When acac adsorbed on Si-terminated PtSi(011) (axes b < a < c) (acac: acetylacetonate) is calculated with rev-vdW-DF2, the net QTAIM charge on the adsorbate is -1.08 e, the ΔΦ (after minus before adsorption) at one adsorbate per 1.58 nm² is -0.89 eV and the largest harmonic frequency of the adsorbed species is 3095 cm^-1.
We ran ωB97X-D3(BJ) on the gas-phase protolysis Rh(CH2CHCH2)3 + H2O2 → Rh(CH2CHCH2)2(OOH) + CH3CHCH2 and found that its length of the reacting Rh–C bond in the first reactant is 2.13 Å, its Rh–C Mayer bond order in the first reactant (reacting bond) is 1.77, its Hirshfeld atomic charge on rhodium in reactant 1 is 0.39 e, its R_H–O (reacting bond in reactant 2) is 0.97 Å and its H–O Mayer bond order in the second reactant (reacting bond) is 0.98.
When the Naᵢ defect in tetragonal TiPbO₃ is calculated with r²SCAN with HSE06 band edges (remark: a lower state may be missing), the most positive thermodynamically stable charge state is 1 e and the lowest stable defect charge state is 0.00 e.
We ran DLPNO-CCSD(T)/CBS//B3LYP-D4 plus ωB97M-V/SMD solvation on hydrolysis of the Si-O bond in SiF₃-OB(OH)₂ (a borosilicate glass cluster model) by water in aqueous solution (3 additional explicit water molecules, pure water, associative mechanism) (remark: this method missed its lab check; the change with temperature is unreliable) and found that its log10(k_Eyring/s⁻¹) per bond at 80 °C in pure water is 6.6 and its log10(k_Eyring/s⁻¹) per bond at 160 °C in pure water is 6.4.